Calculated properties

GGA-PBE run on Al2Ru4NbTi (P4/mmm), superlattice, 2/2 stacking (remark: doubtful: the k-mesh, or the interpolation on it, may be too coarse) finished: density of electronic states g(E) within roughly 0.4 eV on either side of the Fermi level = 0.443 states/eV per atom
GGA-PBEsol run on CoPdSi2 (Pmmn) finished: density of electronic states g(E) within roughly 0.4 eV on either side of the Fermi level = 0.401 states/eV per atom, spin polarization near EF = -25.83 %, maximum local spin moment = 0.374 μB
LAK run on NiSe (R3m) finished: density of electronic states g(E) within roughly 0.4 eV on either side of the Fermi level = 0.517 states/eV per atom
GGA-PBEsol run on BiCuNiMn2Sb (P-4m2), superlattice, 2/2 stacking finished: density of electronic states g(E) within roughly 0.4 eV on either side of the Fermi level = 0.370 states/eV per atom, spin polarization near EF = -4.59 %, maximum local spin moment = 3.871 μB
GGA-PBE run on W3Mo (P42/mmc) finished: density of electronic states g(E) within roughly 0.4 eV on either side of the Fermi level = 0.505 states/eV per atom
GGA-PBEsol run on MnCrRhCo (P4/nmm), 1 + 1 superlattice finished: density of electronic states g(E) within roughly 0.4 eV on either side of the Fermi level = 0.944 states/eV per atom, spin polarization near EF = 63.66 %, maximum local spin moment = 3.241 μB
GGA-PBE run on Cu (Fm-3m) finished: density of electronic states g(E) within roughly 0.4 eV on either side of the Fermi level = 0.304 states/eV per atom, orientationally averaged unscreened plasma frequency = 8.919 eV, ρ × λ (directional average) = 6.774 10⁻¹⁶ Ω m² [expt.: plasma energy 9.04 eV (unscreened Drude value)]
GGA-PBE run on CoCu (P4/nmm), 2 + 2 superlattice finished: density of electronic states g(E) within roughly 0.4 eV on either side of the Fermi level = 0.867 states/eV per atom, spin polarization near EF = -57.13 %, maximum local spin moment = 1.563 μB, orientationally averaged unscreened plasma frequency = 6.295 eV, intraband plasma energy for polarisation parallel to the basal plane = 6.559 eV, c-axis Drude plasma frequency = 5.733 eV
r²SCAN run on In (P63/mmc) finished: density of electronic states g(E) within roughly 0.4 eV on either side of the Fermi level = 0.445 states/eV per atom
GGA-PBEsol run on Co2Zn2O2TeSe (P3m1), 1 + 1 superlattice (remark: doubtful: the average over energy may be far from the value at the Fermi level itself, and can even change the other way) finished: density of electronic states g(E) within roughly 0.4 eV on either side of the Fermi level = 0.682 states/eV per atom
SCAN run on PdNiGe2 (Pmn21) finished: density of electronic states g(E) within roughly 0.4 eV on either side of the Fermi level = 0.305 states/eV per atom
r²SCAN run on AlInB2Sb4 (P-4m2), 2 + 2 superlattice finished: density of electronic states g(E) within roughly 0.4 eV on either side of the Fermi level = 0.080 states/eV per atom
GGA-PBE run on CoNiSi2Ge2 (P4mm), 1 + 1 superlattice finished: density of electronic states g(E) within roughly 0.4 eV on either side of the Fermi level = 0.235 states/eV per atom
WC run on ordered Hf0.5Zr0.5C (C2/m) finished: density of electronic states g(E) within roughly 0.4 eV on either side of the Fermi level = 0.156 states/eV per atom
GGA-PBE run on PdRh (R-3m), 2 + 2 superlattice finished: density of electronic states g(E) within roughly 0.4 eV on either side of the Fermi level = 1.529 states/eV per atom
LAK run on Fe2PtNi (P4/mmm) finished: density of electronic states g(E) within roughly 0.4 eV on either side of the Fermi level = 0.557 states/eV per atom, spin polarization near EF = -57.93 %, maximum local spin moment = 3.112 μB
r2SCAN+rVV10 run on C15 Al2Ca (Fd-3m) finished: density of electronic states g(E) within roughly 0.4 eV on either side of the Fermi level = 0.444 states/eV per atom
GGA-PBE run on Al2GaTiSb2As2 (Pmm2), superlattice, 4/4 stacking (remark: doubtful) finished: density of electronic states g(E) within roughly 0.4 eV on either side of the Fermi level = 0.420 states/eV per atom, spin polarization near EF = 80.14 %
DFT-LDA run on AlTi3C (Pm-3m) finished: density of electronic states g(E) within roughly 0.4 eV on either side of the Fermi level = 0.652 states/eV per atom
DFT-LDA run on HfTiC2 (P-6m2) finished: density of electronic states g(E) within roughly 0.4 eV on either side of the Fermi level = 0.148 states/eV per atom
GGA-PBE run on ordered Hf0.5Ti0.5Si (Pmc21), superlattice, 1/1 stacking finished: density of electronic states g(E) within roughly 0.4 eV on either side of the Fermi level = 0.360 states/eV per atom
AM05 run on NbZrN2 (C2/m) finished: density of electronic states g(E) within roughly 0.4 eV on either side of the Fermi level = 0.353 states/eV per atom
AM05 run on HfSeTe (C2/m) finished: density of electronic states g(E) within roughly 0.4 eV on either side of the Fermi level = 0.199 states/eV per atom
LAK run on Hf2Zn (I4/mmm) finished: density of electronic states g(E) within roughly 0.4 eV on either side of the Fermi level = 0.557 states/eV per atom